## Fe6PtNi (space group P4/mmm), -0.75% uniaxial strain along [110]
DFT-PBEsol results
cell volume per atom: 11.8 Å³/atom

## MgP2H8 (space group P-3m1)
r2SCAN+rVV10 results
density of states N(E) averaged over approximately EF ± 0.4 eV: 0.263 states/eV per atom

## Zr2Nb3N5 (space group P-6m2)
DFT-PBE results
density of states N(E) averaged over approximately EF ± 0.2 eV: 0.360 states/eV per atom

## Pb2LuNbO6 (space group Fm-3m)
PBE+rVV10L results
remark: doubtful: it includes the strain energy of another functional's geometry
E_form: -2.39 eV atom⁻¹

## Hf6CN5 (space group P-3m1), -0.5% uniaxial strain along [1-100]
DFT-r2SCAN results
a: 3.198 Å
cell parameter along the c axis: 15.69 Å
calculated density: 13.73 g/cm3
mean nearest-neighbour (NN) spacing: 2.251 Å
shortest bond length from Hf to its first coordination sphere: 2.243 Å
longest Hf–neighbour distance in the first coordination sphere: 2.310 Å

## CdZnW2O8 (space group P2), -3% biaxial strain in the (010) plane
DFT-PBEsol results
hole effective mass mh* harmonically averaged over directions: 0.954 m0
strain energy Es: 15.70 meV/atom
half-trace of the in-plane stress tensor (compression negative): -7.014 GPa

## SrAlSn (space group P63/mmc)
MACE-MPA-0 (machine-learned potential) results
remark: without LO-TO splitting
maximum zone-center phonon frequency (no LO-TO splitting): 271 cm⁻¹

## NbMoSe4 (space group P-6m2), -3.6% biaxial strain in the (0001) plane
r2SCAN+rVV10 results
density of states N(E) averaged over approximately EF ± 0.2 eV: 0.475 states/eV per atom